Computed values

With vdW-DF-C09, we obtain for ordered Sn0.2Si0.8C in I-4m2 a formation energy of 0.0 eV per atom.
With DFT-PBE, we obtain for LuLaMgGe2 in Cmmm (remark: doubtful: it includes the strain energy of another functional's geometry) a formation energy of -0.7 eV per atom.
With DFT-PBE, we obtain for rutile-type SiO2 a formation energy of -2.6 eV per atom. When it is measured, the formation enthalpy is -874.4 kJ/mol (stishovite, 298 K).
Calculations on GaInLu2O6 in P-6m2 with RPBE (remark: doubtful: it includes the strain energy of another functional's geometry) yield a formation energy of -2.5 eV per atom.
Calculations on Cs4PCl in P-6m2 with DFT-r2SCAN (remark: doubtful: it includes the strain energy of another functional's geometry) yield a formation energy of -0.9 eV per atom.
With PBE+U, we obtain for MnPrCaO4 in Aem2 a formation energy of -3.0 eV per atom.
Calculations on In4Au in I4/mmm with DFT-r2SCAN yield a formation energy of -0.1 eV per atom.
With DFT (LDA), we obtain for ordered Si1.5Ge0.5C in P63mc (remark: doubtful: it includes the strain energy of another functional's geometry) a formation energy of 0.2 eV per atom.
Calculations on Li6S2HBr in C2 with DFT (LDA) (remark: doubtful: it includes the strain energy of another functional's geometry) yield a formation energy of -1.2 eV per atom.
With DFT (LDA), we obtain for MgO (remark: doubtful: it includes the strain energy of another functional's geometry) a formation energy of -2.8 eV per atom. When it is measured, the formation enthalpy is -3.12 eV/atom (rock salt).
With DFT (LDA), we obtain for InSc3YN5 in Cm (remark: doubtful: it includes the strain energy of another functional's geometry) a formation energy of -2.0 eV per atom.
Calculations on Hf3ZrS8 in P-4m2 with SevenNet-l3i5 (machine-learned potential) yield a formation energy of -1.3 eV per atom.
With DFT (LDA), we obtain for Zr4GeP7 in Pm (remark: doubtful: it includes the strain energy of another functional's geometry) a formation energy of -1.1 eV per atom.
Calculations on Y2RuAlO6 in Fm-3m with DFT-PBEsol (remark: doubtful: it includes the strain energy of another functional's geometry) yield a formation energy of -2.6 eV per atom.
With PBE+D3(BJ), we obtain for ZrTi2S5Se in P3m1 a formation energy of -1.4 eV per atom.
Calculations on AuO2 in Fd-3m with MACE-MPA-0 (machine-learned potential) yield a formation energy of 0.1 eV per atom.
Calculations on monoclinic Y2O3 in C2/m with DFT-PBE yield a formation energy of -3.6 eV per atom. Experiment gives Y2O3 (cubic, Ia-3) a formation enthalpy of -455.4 kcal/mol (298 K).
Calculations on Bi2Mg2Sr in P-3m1 with SevenNet-l3i5 (machine-learned potential) yield a formation energy of -0.6 eV per atom.
With DFT-PBE, we obtain for In2Ag in P6/mmm a formation energy of 0.1 eV per atom.
With DFT-r2SCAN, we obtain for HfSi3C4 in P3m1 a formation energy of -0.3 eV per atom.
With PBE+U, we obtain for BaB2MnO6 in R-3c a formation energy of -2.7 eV per atom.
With PBE+U, we obtain for NiCoSiO4 in P21/c a formation energy of -2.1 eV per atom.
Calculations on ZrBaPCl in R3m with PET-OMat-S (machine-learned potential) yield a formation energy of -1.3 eV per atom.
With DFT-PBEsol, we obtain for TaC in P-62m a formation energy of -0.1 eV per atom. When TaC (Fm-3m) is measured, the formation enthalpy is -35 kcal/mol (298 K).